Calculated properties

## Ni₃Se₄ (trinickel tetraselenide) (Fd3̄m), (111) face
r²SCAN results
WF: 5.32 eV

## Ti₂VAl (Cmcm), (010) face
r²SCAN results
WF: 4.64 eV

## MgB₂C₄ (C2/c), (001) face
r²SCAN results
WF: 3.50 eV

## Fe₁₃Si₂ (P1̄), (113) face
r²SCAN results
WF: 4.73 eV

## Nb2V4InSn (P4/mmm), (103) surface
GGA-PBEsol results
WF: 3.99 eV

## VFeP (Pnma), (112) face
r²SCAN results
WF: 4.48 eV

## NbCr₂GaC₂ (P6₃/mmc), (101̄0) face
r²SCAN results
WF: 4.18 eV

## Ta₄VB₂As (I4/mcm), (001) face
r²SCAN results
WF: 4.39 eV

## skutterudite cobalt triarsenide, (100) face, no spin
r²SCAN results
WF: 5.02 eV

## Mn₂Co₄B₃ (Pmma), (100) face
r²SCAN results
WF: 4.30 eV

## PbPdSe (P213), (110) surface
r²SCAN results
WF: 4.31 eV

## Mn₂Ir₂Al (I4/mmm), (110) face
r²SCAN results
WF: 4.73 eV